compound & space group & functional & remark & result \\
\hline
TaAu₅ & C2/m & HISS+SOC & - & average DOS within approximately ±0.2 eV of the Fermi level 0.307 states/eV per atom \\
LiHg₂AlSe₄ & I4̄ & HSE06 hybrid DFT & doubtful: it includes the strain energy of another functional's geometry & ΔH_f -0.8 eV atom⁻¹ \\